When YB₄(100)/rhombohedral MoS₂(0001) is calculated with r²SCAN+rVV10 with HSE06 band edges (remark: this method failed a lab check: a barrier's change between two metals on one substrate), the n-type Schottky barrier is 0.559 eV and the p-type Schottky barrier is 0.852 eV.

When hexagonal CuI(101̄0) covered by SiC₂N₄(100) is calculated with r²SCAN+rVV10, the work of separation W_sep is 0.225 J/m2, the closest atomic contact across the interface is 1.87 Å and the interface dipole is 1.10 eV.

We ran r²SCAN+rVV10 on CoF₂(101) covered by Pt(111) (remark: this method failed a lab check: work of separation) and found that its work of separation W_sep is 0.876 J/m2.

We ran r²SCAN+rVV10 on F-43m ScNiSb(110) on P-3m1 CaMg2As2(10-11) and found that its work of separation W_sep is 0.943 J/m2, its closest atomic contact across the interface is 2.62 Å and its interface dipole is 1.21 eV.

We ran r²SCAN+rVV10 with HSE06 band edges on Ti₂O₃(0001)/Ba₂TiSi₂O₈(100) (remark: this method failed a lab check: a barrier's change between two metals on one substrate) and found that its n-type Schottky barrier is 1.51 eV and its p-type Schottky barrier is 4.35 eV.

We ran r²SCAN+rVV10 on CuAl(101̄) covered by Sr₃SnO(100), fit 4 and found that its work of separation W_sep is 1.78 J/m2, its closest atomic contact across the interface is 1.82 Å and its V_CPD is -1.41 eV.

We ran r²SCAN+rVV10 on the Os(0001)/Si-terminated X1 oxyorthosilicate-type La₂SiO₅(010) interface (remark: this method failed a lab check: a work of adhesion's change between two substrates) and found that its work of separation W_sep is 1.14 J/m2, its metal–substrate work of adhesion W_a (not exceeding 2σ_metal) is 1.14 J/m2 and its equilibrium wetting angle θ_eq is 134 degrees.

When PbS(110) covered by Bi₂Ti₄O₁₁(201) is calculated with r²SCAN+rVV10, the work of separation W_sep is 0.472 J/m2, the closest atomic contact across the interface is 2.39 Å and the interface dipole is 0.479 eV.

When InAs(110) covered by RbNdO₂(101̄4) is calculated with r²SCAN+rVV10, the work of separation W_sep is 0.577 J/m2, the closest atomic contact across the interface is 2.09 Å and the interface dipole is -2.06 eV.

When Ni₂Si(101) covered by Sb(0001) is calculated with r²SCAN+rVV10, the work of separation W_sep is 1.49 J/m2, the closest atomic contact across the interface is 2.45 Å and the V_CPD is -0.881 eV.

When Fm-3m Pt(100) on Fdd2 Ba3P4(110), fit 3 is calculated with r²SCAN+rVV10 with HSE06 band edges (remark: this method failed a lab check: a barrier's change between two metals on one substrate), the n-type Schottky barrier is 0.681 eV and the p-type Schottky barrier is 0.389 eV.

We ran an estimate of the branch point (r²SCAN) on monoclinic In5 S6 Tl1 [P2₁/m] and found that its branch-point energy relative to the valence band maximum is 0.52 eV.

We ran r²SCAN+rVV10 on rhombohedral BaTiO₃(112̄0) covered by RhTe(101̄0) and found that its closest atomic contact across the interface is 3.08 Å and its interface dipole is -0.340 eV.

We ran r²SCAN with HSE06 band edges on Lu₃Si₅ deposited on ZnSe(110) (remark: this method failed a lab check: a barrier's change between two contacts on one III–V crystal; this method failed a lab check: a barrier's change between two nitrides or other such compounds on Si or Ge) and found that its n-type Schottky barrier is 0.434 eV and its p-type Schottky barrier is 1.86 eV.

When 1L MoTe₂/RuO₂(110) is calculated with r²SCAN+rVV10, the unrelaxed work of separation W_sep is 0.523 J/m2, the interlayer distance is 2.33 Å, the WF of the contact is 5.47 eV and the vacuum-level shift ΔE_vac upon sheet adsorption is -0.729 eV.

When trigonal C1 Ge2 Ti6(011̄1) surface [P3̄m1] is calculated with r2SCAN meta-GGA, the work function Φ is 3.99 eV.

When Pm-3m RuAl(110) on F-43m InP(110) is calculated with r²SCAN+rVV10 with HSE06 band edges (remark: this method failed a lab check: a barrier's change between two metals on one substrate), the n-type Schottky barrier is 0.216 eV and the p-type Schottky barrier is 1.17 eV.

We ran r²SCAN+rVV10 on Pm-3m ZrRu(110) on I4/mmm In(001), fit 4 and found that its work of separation W_sep is 2.52 J/m2, its closest atomic contact across the interface is 2.74 Å and its V_CPD is 0.255 eV.

When P21/c As2S3(010) on Pn-3m Cu2O(110) is calculated with r²SCAN+rVV10, the closest atomic contact across the interface is 2.13 Å.

When Ho(0001)/SrZn₂P₂(0001) is calculated with r²SCAN+rVV10 with HSE06 band edges (remark: this method failed a lab check: a barrier's change between two metals on one substrate; 4f levels left out), the n-type Schottky barrier is 0.504 eV and the p-type Schottky barrier is 0.942 eV.

When an a-Al₀.₅Si₀.₅O₁.₀₇N₀.₄₆ gate dielectric on GaN is calculated with dielectric-dependent PBE0 (remark: a learned potential made the glass), the calculated forbidden gap width of the dielectric is 6.42 eV.

We ran r²SCAN+rVV10 on I4/mmm In(001) on Pbca HfO2(010) and found that its closest atomic contact across the interface is 2.25 Å and its interface dipole is -0.164 eV.

We ran HSE06 with spin-orbit coupling where it matters, at 300 K on tetragonal ordered CdSe₀.₂S₀.₈ [I4̄] (carriers: holes) and found that its density of states effective mass of holes calculated with the HSE06 hybrid functional is 1.25 m0.

We ran r²SCAN+rVV10 on Nb₂AlC(0001) covered by Ca(100) and found that its work of separation W_sep is 2.10 J/m2, its closest atomic contact across the interface is 3.11 Å and its V_CPD is -1.97 eV.

When NaInSe₂(011̄2) covered by RbHoSe₂(0001), fit 2 is calculated with r²SCAN+rVV10, the work of separation W_sep is 0.352 J/m2, the closest atomic contact across the interface is 3.56 Å and the interface dipole is -3.12 eV.

When Rb₂SnCl₆(100) covered by MgTe(101̄0) is calculated with r²SCAN+rVV10, the work of separation W_sep is 0.302 J/m2, the closest atomic contact across the interface is 2.44 Å and the interface dipole is 1.82 eV.

We ran r2SCAN meta-GGA on rhombohedral Ni2 O6 Sb1 Sc1 [R3] and found that its energy liberated by reaction with solid Al is 5.15 eV per Al atom and its relative mass increase Δm/m_0 for the first Al uptake step is 3.5 %.

We ran r²SCAN+rVV10 on Pnnm CuSe2(001) on Fm-3m ZrO2(111), fit 3 and found that its closest atomic contact across the interface is 1.97 Å and its interface dipole is 0.0785 eV.

We ran r2SCAN meta-GGA on GaY on amorphous ZrO2 (remark: a learned potential made the glass; this method failed a lab check: effective work function on HfO₂) and found that its eWF is 3.62 eV.

We ran r²SCAN+rVV10 on NiSb(0001) covered by PtSi(011) and found that its closest atomic contact across the interface is 2.26 Å.

We ran r²SCAN+rVV10 on NbAu₂(101̄0) covered by Ta₂C(0001) and found that its work of separation W_sep is 5.17 J/m2, its closest atomic contact across the interface is 2.76 Å and its V_CPD is 0.939 eV.

We ran r²SCAN+rVV10 with HSE06 band edges on La₂SiO₅(010) deposited on RbDyS₂(101̄4) (remark: 4f levels left out) and found that its valence-band offset (La₂SiO₅ minus RbDyS₂) is -1.97 eV and its conduction-band offset (La₂SiO₅ minus RbDyS₂) is 1.13 eV.